First-principles data

When a (1 1 0) slab of tetragonal Ag3PdSc4 (P4/mmm) (d_slab = 7.1 Å) is calculated with PET-OMat-S (machine-learned potential), the surface energy is 1.03 J/m².
When a (1 1 0) slab of orthorhombic NbSi4Ti (F222) (d_slab = 4.1 Å) is calculated with PBEsol, the surface energy is 2.17 J/m².
When a (1 1 0) slab of tetragonal IrRhW2 (P4/mmm) (d_slab = 3.9 Å) is calculated with r2SCAN+SOC (remark: doubtful: it includes the strain energy of another functional's geometry), the surface energy is 3.26 J/m².
When the (11-20) surface of PdNi2InSb (P3m1) (4.2 Å film) is calculated with PET-OMat-S (machine-learned potential), the surface energy is 0.94 J/m².